{"compound": "trigonal SrGeSeO6", "space_group": "P312", "method": "PBEsol", "remark": "doubtful", "reciprocal of the direction-averaged inverse hole effective mass [mₑ]": 4.630}
{"compound": "In2Ga2AlAs2Sb3", "space_group": "Cm", "method": "HSE06", "reciprocal of the direction-averaged inverse hole effective mass [mₑ]": 0.107, "mixing energy relative to Ga4AlAs2Sb3 and In4AlAs2Sb3 in the Cm structure [meV per atom]": 4.094}
{"compound": "tetragonal Pb2GaNbO6", "space_group": "I4/m", "method": "r²SCAN", "remark": "doubtful", "reciprocal of the direction-averaged inverse hole effective mass [mₑ]": 0.521}
{"compound": "PbHg2TeSSe", "space_group": "P21", "method": "WC", "reciprocal of the direction-averaged inverse hole effective mass [mₑ]": 1.142}